r²SCAN predicts that hexagonal Be₄Co₃B₂ (No. 189) has a density of 5.64 g cm⁻³, a formation energy with respect to competing phases of 73 meV/atom, an atomisation energy per atom of 4.83 eV atom⁻¹ and an electronic DOS g(E_F) of 0.40 per eV per atom.

r²SCAN+U predicts that tetragonal V₂Nb₇O₁₀ (No. 123) has a density of 6.73 g cm⁻³, a formation energy with respect to competing phases of 36 meV/atom and an electronic DOS g(E_F) of 0.34 per eV per atom.

r²SCAN gives cubic Zn₂V₃N (No. 213) a density of 7.13 g cm⁻³, a formation energy with respect to competing phases of -40 meV/atom, an atomisation energy per atom of 4.27 eV atom⁻¹ and an electronic DOS g(E_F) of 0.27 per eV per atom.

r²SCAN gives hexagonal SnCuHf (No. 186) a density of 10.88 g cm⁻³, a formation energy with respect to competing phases of -12 meV/atom, an atomisation energy per atom of 4.80 eV atom⁻¹ and an electronic DOS g(E_F) of 0.33 per eV per atom.

r²SCAN gives hexagonal MnRe₃ (No. 194) a density of 18.00 g cm⁻³, a formation energy with respect to competing phases of 44 meV/atom, an atomisation energy per atom of 6.43 eV atom⁻¹ and an electronic DOS g(E_F) of 0.65 per eV per atom.

r²SCAN gives mazorite (Ba₃P₂O₈) a density of 5.22 g cm⁻³, a formation energy with respect to competing phases of -143 meV/atom and an atomisation energy per atom of 5.87 eV atom⁻¹. As measured, it has a density of 5.25 g/cm³.

r²SCAN+rVV10 predicts that orthorhombic InCu₃ (No. 59) has a density of 9.31 g cm⁻³, a formation energy with respect to competing phases of 24 meV/atom, an atomisation energy per atom of 3.77 eV atom⁻¹ and an electronic DOS g(E_F) of 0.31 per eV per atom.

r²SCAN+rVV10 gives monoclinic Bi₂BaO₄ (No. 12) a density of 7.80 g cm⁻³, a formation energy with respect to competing phases of -11 meV/atom and an atomisation energy per atom of 4.55 eV atom⁻¹.

r²SCAN predicts that tetragonal GaZr₂ (No. 140) has a density of 6.86 g cm⁻³, a formation energy with respect to competing phases of -13 meV/atom, an atomisation energy per atom of 5.26 eV atom⁻¹ and an electronic DOS g(E_F) of 0.84 per eV per atom.

r²SCAN+rVV10 predicts that monoclinic SnIn₃Pt₂Pd₂Ti₄Li₃ (No. 8) has a density of 8.61 g cm⁻³, a formation energy with respect to competing phases of 12 meV/atom and an atomisation energy per atom of 4.45 eV atom⁻¹.

PBEsol gives orthorhombic VTiB₂ (No. 51) a density of 5.22 g cm⁻³, a formation energy with respect to competing phases of 22 meV/atom and an electronic DOS g(E_F) of 0.51 per eV per atom.

r²SCAN gives Ba3HfSn2S9 (P63/mmc) a density of 4.82 g cm⁻³ and an atomisation energy per atom of 4.53 eV atom⁻¹.

PBEsol gives TaIrB2 (P-6m2) a density of 14.35 g cm⁻³, a formation energy with respect to competing phases of 464 meV/atom and an electronic DOS g(E_F) of 0.55 per eV per atom.

r²SCAN gives Ba3SrGa3Al3O12Te (P1) a density of 4.07 g cm⁻³, a formation energy with respect to competing phases of 22 meV/atom and an atomisation energy per atom of 5.57 eV atom⁻¹.

r²SCAN predicts that orthorhombic Ge₂Sb₂S₇ (No. 43) has a density of 2.56 g cm⁻³, a formation energy with respect to competing phases of 20 meV/atom and an atomisation energy per atom of 3.39 eV atom⁻¹.

r²SCAN gives orthorhombic GaFeMn₂ (No. 44) a density of 7.51 g cm⁻³, a formation energy with respect to competing phases of 36 meV/atom, an atomisation energy per atom of 3.61 eV atom⁻¹ and an electronic DOS g(E_F) of 0.45 per eV per atom.